r2SCAN-D4/SMD//B3LYP-D4 gives the wet-etch step in which aqueous F⁻ breaks the Si-Ge bond of the SiGe cluster model Si(GeH3)(OH)2-GeH3 (3 extra explicit H2O, [etchant] = 1 M, associative pathway) (remark: this method missed its lab check) a Gibbs energy of the product complex relative to the separated reactants (25 °C) of -73.5 kJ/mol.

LC-ωPBE-D3(BJ)/SMD//B3LYP-D4 predicts that the cleavage of the Hf–O bond by aqueous HF2⁻ in the Hf(OH)3-OHf(OH)3 cluster model of HfO2 (no further explicit waters, etchant at 1 mol/L, a path on which the metal first binds the new group) (remark: this method missed its lab check; includes the metal's uptake of water; the metal may hold too few waters; with so few waters the separated reactants lie too high, so the etchant seems too reactive; forms with a further bridge, which can be much lower, were left out) has a Gibbs energy of the product complex relative to the separated reactants (25 °C) of -64.8 kJ/mol.

PBE0-D3(BJ)/SMD//B3LYP-D4 gives the aqueous cleavage of the Si-N bond of SiH2(NH2)-NHSiH3 (a cluster model of hydrogen-rich nitride or polysilazane) by water (3 further explicit waters, in pure water, associative path) (remark: this method missed its lab check) a Gibbs energy of the product complex relative to the separated reactants (25 °C) of -35.3 kJ/mol.

ωB97M-V/SMD//B3LYP-D4 predicts that the aqueous oxidation of the Ge-Si bond of Ge(SiH3)2(OH)-SiH3 (a cluster model of SiGe) by H2O2 (3 further explicit waters, etchant at 1 mol/L, multistep oxidation) (remark: this method missed its lab check) has a Gibbs energy of the product complex relative to the separated reactants (25 °C) of -424.0 kJ/mol.

LC-ωPBE-D3(BJ)/SMD//B3LYP-D4 predicts that Si-H bond cleavage in Si(OSiH3)2(SiH3)-H (cluster model of Si native oxide) by aqueous HF2⁻ (3 extra explicit H2O, [etchant] = 1 M, associative pathway) (remark: this method missed its lab check) has a Gibbs energy of the product complex relative to the separated reactants (25 °C) of -80.0 kJ/mol.

r2SCAN-D4/SMD//B3LYP-D4 gives the wet-etch step in which H3PO4 in water breaks the Ti-O bond of the TiO2 cluster model TiF3-OTi(OH)3 (3 extra explicit H2O, [etchant] = 1 M, incoming ligand coordinates to the metal first) (remark: this method missed its lab check; includes the metal's uptake of water; the metal may hold too few waters; forms with a further bridge, which can be much lower, were left out) a Gibbs energy of the product complex relative to the separated reactants (25 °C) of -8.2 kJ/mol.

PBE0-D3(BJ)/SMD//B3LYP-D4 gives the aqueous cleavage of the Si-O bond of Si(OSiH3)2(OCH3)-OSiH3 (a cluster model of SiO2) by water (3 further explicit waters, in pure water, associative path) (remark: this method missed its lab check) a Gibbs energy of the product complex relative to the separated reactants (25 °C) of 24.5 kJ/mol.

LC-ωPBE-D3(BJ)/SMD//B3LYP-D4 predicts that the H3PO4-assisted aqueous reaction Si(OSiH3)2(NH2)-NHSiH3 + H2O (Si–N cleavage, Si oxynitride cluster model) (3 extra explicit H2O, [etchant] = 1 M, associative pathway) (remark: this method missed its lab check) has a Gibbs energy of the product complex relative to the separated reactants (25 °C) of -34.1 kJ/mol.